{"compound": "HfZr2NbZn8 intermetallic", "space_group": "Cm, #8", "method": "LDA", "electronic density of states near the Fermi level (within about 0.4 eV) [states/eV per atom]": 0.907}
{"compound": "lanthanum thallium iodide LaTlI", "space_group": "P-3m1, #164", "method": "rVV10", "compression modulus [GPa]": 27}
{"compound": "La2HfZrPt2 intermetallic", "space_group": "C2/c, #15", "system": "neutral interstitial neon, 24-atom cell", "method": "r2SCAN", "electronic density of states near the Fermi level (within about 0.4 eV) [states/eV per atom]": 0.790}
{"compound": "HfIrAl5 intermetallic", "space_group": "P4/mmm, #123", "system": "neutral antisite hafnium on the iridium sublattice, 56-atom cell", "method": "HSE06", "electronic density of states near the Fermi level (within about 0.4 eV) [states/eV per atom]": 0.301}
{"compound": "IrCo", "space_group": "R-3m", "system": "(0001) surface, 8.3 Å film", "method": "LDA", "electronic density of states near the Fermi level (within about 0.2 eV) [states/eV per atom]": 1.667, "spin polarization ratio near the Fermi energy [%]": -33.21, "maximum spin magnetic moment on a single atom [μB]": 1.732}
{"compound": "hafnium tungsten titanium oxide HfWTi2O8", "space_group": "P-4m2, #115", "system": "molybdenum atom occupying a tungsten lattice site, 1 in 4", "method": "r2SCAN", "electronic density of states near the Fermi level (within about 0.4 eV) [states/eV per atom]": 0.195}
{"compound": "Nb3Mo4 intermetallic", "space_group": "R3m, #160", "system": "neutral molybdenum monovacancy (next to 7 Mo and 7 Nb), 28-atom cell", "method": "HSE06", "electronic density of states near the Fermi level (within about 0.4 eV) [states/eV per atom]": 0.640}
{"compound": "Al2S2Se", "space_group": "I41md, #109", "system": "neutral antisite sulfur on the selenium sublattice, 40-atom cell", "method": "HSE06", "calculated largest energy gap near the Fermi level [eV]": 3.888, "calculated E_LUMO − E_HOMO [eV]": 3.888}
{"compound": "V4Pt5Au intermetallic", "space_group": "P4/mmm, #123", "method": "PET-OMAD-S (machine-learned potential)", "remark": "without LO-TO splitting", "highest optical phonon frequency at Γ [cm-1]": 314}
{"compound": "iron zinc antimonide Fe3ZnSb8", "space_group": "P2/m, #10", "system": "tin atom occupying an antimony lattice site (site 2 of 4), 1 in 16", "method": "PBEsol", "energy of substitution [eV]": 0.29}
{"compound": "InTiF5", "space_group": "Imm2", "system": "(010) surface, 8.9 Å film", "method": "HSE12", "E_vac − E_VBM [eV]": 7.50}
{"compound": "MgGaAlSe3Te", "space_group": "P1, #1", "method": "r2SCAN", "a-axis length [Å]": 5.835, "lattice parameter b [Å]": 5.948, "lattice parameter c [Å]": 6.806}
{"compound": "MgZrAg", "space_group": "P4/nmm", "system": "(101) surface, 12.6 Å film", "method": "HSE06", "electronic density of states near the Fermi level (within about 0.2 eV) [states/eV per atom]": 0.422}
{"compound": "InBi intermetallic", "space_group": "I4/m, #87", "method": "GAM", "electronic density of states near the Fermi level (within about 0.2 eV) [states/eV per atom]": 0.550}
{"compound": "ScZrSnC", "space_group": "P-6m2", "method": "PET-OMAD-S (machine-learned potential)", "min. optical phonon freq. at Γ (imag. as negative) [cm-1]": 55.82}
{"compound": "hafnium copper germanide Hf2CuGe2", "space_group": "C2/m, #12", "system": "(010) surface plane, 7.6 Å film", "method": "SG4", "remark": "doubtful: it includes the strain energy of another functional's geometry", "surface energy [J/m^2]": 2.22}
{"compound": "ScCoPdAl", "space_group": "F-43m", "system": "neutral Co-on-Al antisite, 32-atom cell", "method": "PBEsol", "electronic density of states near the Fermi level (within about 0.4 eV) [states/eV per atom]": 0.724, "spin polarization ratio near the Fermi energy [%]": -10.29, "net spin magnetisation per cell [μB]": 4.813, "maximum spin magnetic moment on a single atom [μB]": 1.601}
{"compound": "yttrium iridium boride YIr2B2", "space_group": "Fddd, #70", "system": "(010) surface plane, 9.2 Å film", "method": "HSE12", "electron work function [eV]": 4.68}
{"compound": "rutile SnO2", "system": "lutetium atom occupying a tin lattice site, 1 in 8", "method": "rev-vdW-DF2", "remark": "doubtful: the moment doesn't fit the electron count, so bands are partly filled on this k-mesh", "net spin magnetisation per cell [μB]": 0.510, "maximum spin magnetic moment on a single atom [μB]": 0.073}
{"compound": "Hf2Co2Zn intermetallic", "space_group": "Immm, #71", "system": "(100) surface plane, 8.0 Å film", "method": "HSE12", "calculated band-gap energy [eV]": 0.00}
{"compound": "RuCoNi2 intermetallic", "space_group": "R-3m, #166", "system": "(10-10) surface plane, 4.4 Å film", "method": "r2SCAN", "remark": "doubtful", "electron work function [eV]": 4.61}
{"compound": "HfZrSbAs", "space_group": "P-3m1, #164", "system": "(11-20) surface plane, 7.7 Å film", "method": "rev-vdW-DF2", "electronic density of states near the Fermi level (within about 0.2 eV) [states/eV per atom]": 0.687}
{"compound": "zinc aluminum telluride Zn3Al2Te6", "space_group": "R3, #146", "system": "neutral antisite aluminum on the zinc sublattice, 33-atom cell", "method": "r2SCAN", "average outward movement of the atoms coordinating the defect site [Å]": 0.008, "maximum displacement of a host atom from its unrelaxed position [Å]": 0.074}
{"compound": "SrLaCoH6", "space_group": "F-43m", "system": "neutral Co vacancy, 36-atom cell, from the pure elements", "method": "MACE-MPA-0 (machine-learned potential)", "defect formation enthalpy ΔH_f [eV]": 0.87}
{"compound": "WMoSSe2Te", "space_group": "P3m1, #156", "system": "neutral antisite sulfur on the tungsten sublattice (next to 6 Se), 48-atom cell, from the pure elements", "method": "r2SCAN+rVV10", "defect formation enthalpy ΔH_f [eV]": 5.48}
{"compound": "NbSi3C4", "space_group": "Pm", "system": "N substituting for C (site 1 of 8), 1 in 16", "method": "PBEsol", "energy of substitution [eV]": -1.89}
{"compound": "Li4SeO5", "space_group": "C2/c, #15", "system": "(001) surface plane, 3.9 Å film", "method": "HSE06", "E_vac − E_VBM [eV]": 6.54}
{"compound": "MgGaAlSe2TeS", "space_group": "P1, #1", "method": "PBEsol", "E_form [eV atom⁻¹]": -0.80}
{"compound": "CdHg2S3", "space_group": "Cc", "system": "(010) surface, 18.6 Å film", "method": "r2SCAN", "E_vac − E_VBM [eV]": 5.84}
{"compound": "La2PtN2", "space_group": "I4/mmm", "system": "C substituting for N, 1 in 10", "method": "HSE06", "calculated largest energy gap near the Fermi level [eV]": 0.274, "calculated E_LUMO − E_HOMO [eV]": 0.000}
{"compound": "barium manganese tungsten oxide BaMnWO6", "space_group": "P312, #149", "system": "(11-20) surface plane, 10.2 Å film", "method": "HSE06", "E_vac − E_VBM [eV]": 7.14}
{"compound": "Hg5ZnSeTe5", "space_group": "P1", "system": "neutral Hg vacancy (site 2 of 5), 36-atom cell, from the pure elements", "method": "HSE06", "remark": "doubtful: it includes the strain energy of another functional's geometry", "defect formation enthalpy ΔH_f [eV]": 2.13}